| crystal | space group | functional | remark | result |
|---|---|---|---|---|
| Hg$_{2}$InBr (151) surface | Cmcm | r2SCAN+rVV10 | perhaps lowered by a distortion | surface formation energy 0.31 J m⁻² |
| UTa2O7 | Imma | r2SCAN+U | - | volume 14.3 A^3/atom |
| Sr$_{2}$CoNbO$_{6}$ | Fm$\bar{3}$m | HSE06 | - | theoretical energy gap 3.82 eV |
| CaCu$_{4}$Al$_{2}$ | I4/mmm | r2SCAN | - | formation enthalpy -0.25 eV per atom |